* baddeleyite-type HfO2, Ni_i, charge -1, spin 1/2, about C1 symmetry, nucleus: Hf with 7 O at 2.06 to 2.32 Å and 1 Ni at 2.56 Å, 2.56 Å from the atom with the most spin: HSE (remark: this charge is never the stable one) spin density integrated over the atom's Voronoi cell 0.095 electrons, PAW-sphere s spin population of the atom 0.001 electrons, net p-electron spin within the atom's projector augmented-wave sphere 0.002 electrons, d-projected spin magnetization within the atom's PAW sphere 0.088 electrons
* free-standing InSe monolayer with S at the Se site: rev-vdW-DF2 (remark: not checked against measurements) formation energy when neutral (from α-S and solid Se) -0.10 eV
* InGaZnO4 (amorphous), O atom (bonded to 2 In and 1 Ga; 3.23 Å from the defect) at an O vacancy holding two H (charge 0; as two H on metals; the missing O was bonded to 2 In and 1 Zn; nearest metals In at 2.0 Å, In at 2.4 Å, Zn at 3.2 Å, Ga at 3.3 Å and Ga at 3.6 Å): HSE06 on r²SCAN geometries (remark: such values missed their lab check; a learned potential made the glass) ¹⁷O quadrupolar coupling constant C_Q 3.52 MHz
* reaction Mo((CH3)3CN)2(N(CH3)2)2* → Mo(CH3C(CH2)(CH3)N)((CH3)3CN)(N(CH3)2)2* + H* on Si-terminated tetragonal MoSi2(112): RPBE//rev-vdW-DF2 (remark: this method puts whole depositions too far uphill) reaction energy at infinite separation of the adsorbed species -0.62 eV
* S occupying Si sites at the coincidence-lattice interface of tetragonal MoSi2(110) against N-terminated TaN(0001) (WC structure), areal solute density 1/0.71 nm⁻², commensurate 4:9 surface cells, θ = 0.1°, ε(TaN) = 2.8%, 2.5%: RPBE (remark: not checked against measurements; an idealized interface, with no sites tried inside the TaN) minimum segregation energy over all sites, relative to a substitutional site in bulk MoSi2 (negative if bound) -1.42 eV
* reaction Mo((CH3)3CN)2(N(CH3)2)2* → Mo((CH3)3CN)2(N(CH3)2)* + N(CH3)2* on Mo(110) precovered with 3.4 N(CH3)2 per nm², 1.75 nm² surface supercell: r²SCAN+rVV10//rev-vdW-DF2 (remark: the same calculation in rev-vdW-DF2 missed its lab check on clean surfaces' barriers; it binds differently on the clean surface) ΔETS relative to the clean surface (gas-phase reference for both) 4.13 eV
* reaction TaF3(OH)(g) → TaF2(OH)(g) + F(g): PBE0-D3(BJ)//ωB97X-D3(BJ) (remark: not checked against measurements) bond dissociation energy at 0 K 5.75 eV
* non-crystalline SiO2 with 1 mol of OH per 6 mol of Si (simulation cell Si36O75H6), one HCl molecule: transition-state theory on PBE0-D3(BJ) on r²SCAN+rVV10 geometries (remark: not checked against measurements; the glass is a bond-switching model; uncertain by an order of magnitude or more; a real film may be far more permeable; in some cells the top is approximate, as no saddle converged, or a lower path may be missing) base-10 logarithm of the dilute-gas permeability P in mol/(m s Pa) at 200 °C, median across 5 cells -24.1, base-10 logarithm of the dilute-gas permeability P in mol/(m s Pa) at 400 °C, median across 5 cells -21.5
* gaseous Mo(PMe3), name: (trimethylphosphine)molybdenum: ωB97X-D3(BJ) (remark: a ground state's spin is unsure) net Hirshfeld charge on the Mo atom -0.19 e, Hirshfeld charge on the trimethylphosphine ligand 0.20 e, Hirshfeld spin population on the Mo atom 5.70, Hirshfeld spin population on the PMe3 ligand 0.30
* hydroxylated α-Al2O3(0001), with 15.3 bridging OH per nm², Cl atom (bonded to Ga; accepting 2 H bonds from O; one of 3 alike) of intact adsorbed GaCl3, coverage 0.73 per nm²: r²SCAN on r²SCAN+rVV10 geometries ground-state Bader charge of Cl -0.60 e, Bader charge of Cl with the core hole (hole charge included) 0.11 e, gain in QTAIM electron population of the adsorbate due to the core hole (exaggerates the charge transfer) 0.14, range of initial-state Cl 2p3/2 core-level shifts among like atoms (max − min) 0.29 eV
* (101)-oriented alpha-cristobalite SiO2 with 4.9 Q3 Si-OH surface sites per nm², band of the Si-O stretch of O bonded to Ru and Si (mixed with the motion of the slab's own bonds; one mode per cell) at the reacting site after the step O-H* + RuCp2 → O-Ru(C5H5)* + CpH, 1.6 nm² supercell: GGA-PBEsol (remark: the product may have lower forms) average length of the stretching bonds 1.605 Å
* gas-phase reaction Si(iBu)4 → Si(iBu)3 + iBu: a collision-limit estimate on ωB97M-V//PBE0-D3(BJ) (remark: not checked against measurements) log10 k∞ (s⁻¹), upper bound, 200 °C -19.9, log10 k∞ (s⁻¹), upper bound, 300 °C -12.5, log10 k∞ (s⁻¹), upper bound, 400 °C -7.4
* gaseous SbH2(NCO), name: dihydrido(isocyanato)antimony: ωB97M-V//ωB97X-D3(BJ) cation relaxation energy (E_relaxed − E_neutral geometry) -0.39 eV
* aqueous reaction H2SO4 + Si(OH)3(OSiF(OH)2) → SiF(OH)2(OS(O)2(OH)) + Si(OH)4, undissociated solutes at 1 mol L⁻¹ in pure water, no explicit solvent molecules: DLPNO-CCSD(T)/CBS//B3LYP-D4 plus ωB97M-V/SMD solvation (remark: checked against only a few measurements) Gibbs free energy of reaction at 25 °C 28.1 kJ mol⁻¹
* InP, Se_P: r²SCAN+rVV10 Q_Bader(Se), q = +1 -0.87 e
* GaN, V_Ga-V_N associate, charge +1, spin 1/2, about C1 symmetry, nucleus: Ga with 4 N at 1.93 to 1.96 Å, 1.93 Å from the atom with the most spin: PBEsol on HSE06 geometries nuclear quadrupole coupling constant (NQCC) of gallium-69 13.3 MHz, spin density integrated over the atom's Voronoi cell -0.003 electrons
* gas-phase ion-pair formation e⁻ + InH3(NHMe2) → InH2(NHMe2)⁺ + H⁻ + e⁻: B2GP-PLYP-D3(BJ)//ωB97X-D3(BJ) (remark: not checked against measurements) thermodynamic energy threshold E_thr at 0 K 7.98 eV
* oxygen vacancy near the a-Al2O3/a-InGaZnO4 interface, 5.1 Å into the amorphous Al2O3 from interface 1, total charge +1, reaction: H in the O vacancy → the vacancy + H on a nearby anion: HISS + transition-state theory with a kT/h prefactor (remark: one path at one site in one model; not checked against measurements) log10 of the ZPE-corrected forward rate constant in s⁻¹ at 125 °C -18.9, log10 of the ZPE-corrected forward rate constant in s⁻¹ at 400 °C -5.7, zero-point-corrected log10 of the reverse reaction rate in s⁻¹ at 125 °C 5.7, zero-point-corrected log10 of the reverse reaction rate in s⁻¹ at 400 °C 8.9
* a-InGaO (In:Ga = 1:1), Ga atom (bonded to 4 O; 3.64 Å from the defect) at an O vacancy holding two H (charge +2; as one H on metal and a hydroxyl; the missing O was bonded to 2 In and 1 Ga; nearest metals Ga at 1.9 Å, In at 2.3 Å, In at 2.3 Å, Ga at 3.6 Å and In at 3.7 Å): LAK on r²SCAN geometries (remark: such values missed their lab check; a learned potential made the glass) quadrupole interaction constant C_Q of the ⁷¹Ga nucleus -9.8 MHz
* cubic BAs (space group F-43m), V_B, most favourable atomic arrangement for each defect charge: HSE (remark: the spin is unsure; not checked against measurements) shift of the defect formation energy on -1.5% hydrostatic volume change, q = -1, Fermi level pinned at the valence band maximum -30 meV, shift of the defect formation energy on +1.5% hydrostatic volume change, q = -1, Fermi level pinned at the valence band maximum 19 meV, E_f(ε) − E_f(0) for charge state q = -1 with EF at the VBM, biaxial strain ε = -2% in the (001) plane, most favorable orientation -418 meV, E_f(ε) − E_f(0) for charge state q = -1 with EF at the VBM, biaxial strain ε = +2% in the (001) plane, most favorable orientation -278 meV, strain-induced shift in formation energy for the lowest-energy defect orientation, uniaxial stress along [110], -1% strain, q = -1, EF = E_VBM -138 meV, strain-induced shift in formation energy for the lowest-energy defect orientation, uniaxial stress along [110], +1% strain, q = -1, EF = E_VBM -79 meV
* trivalent silicon defect bonded to three Si atoms near the interface of HfO2/SiO2 on Si(001), 0.7 Å into the Si from interface 4, the lower (001) face of Si against SiO2, Fermi level at the VBM of Si, against H2 molecules: HISS (remark: one site in one model; not checked against measurements) formation energy relative to the H-passivated site (q = +1) 1.11 eV, formation energy relative to the H-passivated site (q = 0) 1.11 eV, formation energy relative to the H-passivated site (q = -1) 2.22 eV
* surface reaction cyclo[C(CH2CH3)(O)CHCHCHCH](ads) → cyclo[C(CH2CH3)(O)CCHCHCH](ads) + H(ads) on Ru(10-15): harmonic transition-state theory on r²SCAN+rVV10//rev-vdW-DF2 (remark: the same calculation in rev-vdW-DF2 missed its lab check on barriers) log10 of the forward rate coefficient in s⁻¹ at 200 °C 9.3, log10 of the forward rate coefficient in s⁻¹ at 300 °C 9.9, log10 of the forward rate coefficient in s⁻¹ at 400 °C 10.4, log10 of the reverse rate coefficient in s⁻¹ per surface site at 300 °C, for unit coverages of the reacting species 7.0
* Nb (space group Im-3m), 1/2⟨111⟩ dislocation of edge character, 1/2⟨111⟩(110) slip system, dislocation line along ⟨112⟩, dipole array with a core–core distance of 25 Å: r²SCAN on PBEsol geometries (remark: not checked against measurements) dislocation energy per unit length, including core and elastic contributions 0.587 eV/Å
* TiO2:Ta,N (rutile, 2 Ta_Ti + 2 N_O in 8 f.u.), lowest-energy configuration found, zero stress, space group P1: HSE06 on r²SCAN+rVV10 geometries (remark: not checked against measurements) computed VBM–CBM gap 3.07 eV
* amorphous 5:1:3 indium-gallium-zinc oxide, O atom (bonded to 2 In and 2 Zn; 3.03 Å from the defect) at an O vacancy holding one H (charge +1; as H on metal; the missing O was bonded to 3 In and 1 Zn; nearest metals Zn at 1.8 Å, In at 2.2 Å, In at 2.3 Å, In at 2.5 Å and In at 3.6 Å): r²SCAN (remark: not checked against measurements; a learned potential made the glass; without the cell's charged background, about 0.2 eV higher per unit of positive charge; with the core hole its sign may differ) ΔEB(O 1s, initial state) with respect to the pristine-film O average 0.38 eV, initial-state contribution to the O 1s binding energy shift, referenced to the same atom with no defect present 0.14 eV
* amorphous 2:1:2 indium-gallium-zinc oxide, O atom (bonded to 3 In and 1 Ga; 2.80 Å from the defect) at interstitial H (charge -1; as a hydroxyl; nearest metals Ga at 2.3 Å, In at 2.4 Å, In at 2.6 Å, Zn at 2.7 Å and In at 2.9 Å): HSE06 on r²SCAN geometries (remark: such values missed their lab check; a learned potential made the glass; metals trap two of the electrons, and in HSE06 such forms are almost never as stable as charge +1) ¹⁷O quadrupolar coupling constant C_Q -2.76 MHz
* tetragonal (P42/nmc) HfO2 with Ca on 9.38% of the cation sites and compensating vacancies on 4.69% of the O sites, stress-free, one quasi-random Hf29Ca3O61 cell: r²SCAN (remark: not checked against measurements; the tetragonal cell is distorted, and is tetragonal only on average; nearer to cubic than to tetragonal) minimum pseudocubic lattice parameter 5.114 Å, second-longest pseudocubic lattice parameter 5.117 Å, largest pseudocubic lattice parameter 5.121 Å
* gas-phase dissociative ionization e⁻ + Ph → C6H4⁺ (SMILES c1ccccc#1) + H + 2 e⁻, parent molecule: phenyl radical: B2GP-PLYP-D3(BJ)//ωB97X-D3(BJ) (remark: not checked against measurements) thermodynamic energy threshold E_thr at 0 K 13.00 eV
* L11 PtCu (space group R-3m): RPBE (remark: not checked against measurements) (ρ₀λ)_a, constant mean free path 6.96 ×10⁻¹⁶ Ω m², c-axis ρ₀λ figure of merit in the constant-mean-free-path approximation 15.4 ×10⁻¹⁶ Ω m², (ρ₀λ)_avg, average over transport directions, constant mean free path 8.51 ×10⁻¹⁶ Ω m²
* otherwise H-covered Si(001)-2×1, reaction SiH3* + H* → SiH2* + H2(g) (elimination from an adsorbed fragment; the group's H leaves with the other site's H) at the two atoms of one dimer (Si-SiH3 and Si-H), 2.36 nm² cell: transition-state theory on ωB97M-V//r²SCAN+rVV10 (remark: not checked against measurements) log10[k(400 °C)/s⁻¹] -8.8, log10[k(600 °C)/s⁻¹] -3.4, log10[k(800 °C)/s⁻¹] 0.0, log10[k(1000 °C)/s⁻¹] 2.3
* NbS (space group P-6m2): LAK (remark: not checked against measurements) spin-summed Fermi surface area 37.3 Å⁻², average carrier speed at the Fermi level 6.21 ×10⁵ m/s, density of states at the Fermi level 0.639 states/(eV atom)
* the reaction CH3CCH2* → CH3CCH* + H* on Al-terminated γ-TiAl(110): RPBE//rev-vdW-DF2 barrier height from the adsorbed reactant to the transition state 0.34 eV